PBE gives the RuNiGe2(1 1 0) surface (P4/mmm) (8.5 Å thin film) a near-Fermi-level density of states (DOS, window half-width ≈ 0.2 eV) of 0.651 states/eV per atom.
PBE gives the (10-10) surface of Zr2AlN (P63/mmc) (5.6 Å film) a near-Fermi-level density of states (DOS, window half-width ≈ 0.2 eV) of 0.755 states/eV per atom.
rev-vdW-DF2 predicts that the ZrPtSi2(0 1 0) surface (Pmn2_1) (11.5 Å thin film) has a near-Fermi-level density of states (DOS, window half-width ≈ 0.2 eV) of 0.466 states/eV per atom.
optB86b-vdW gives the CoCuAl(1 1 0) surface (F-43m) (9.7 Å thin film) (remark: doubtful) a near-Fermi-level density of states (DOS, window half-width ≈ 0.2 eV) of 0.692 states/eV per atom.
LDA gives MnBi2P2I2 (R-3m) (remark: doubtful) a near-Fermi-level density of states (DOS, window half-width ≈ 0.2 eV) of 0.197 states/eV per atom and a near-EF spin polarization of -16.53 %.
PBE predicts that the Si3C2Ge(1 0 0) surface (I-4m2) (6.5 Å thin film) has a near-Fermi-level density of states (DOS, window half-width ≈ 0.2 eV) of 0.201 states/eV per atom.
PBE predicts that a (001) film of Cu (about 11 Å thick, with Ir for the outermost Cu) has a near-Fermi-level density of states (DOS, window half-width ≈ 0.2 eV) of 0.966 states/eV per atom.
PBEsol predicts that the PtTe(10-11) surface (R-3m) (6.8 Å thin film) has a near-Fermi-level density of states (DOS, window half-width ≈ 0.2 eV) of 0.448 states/eV per atom.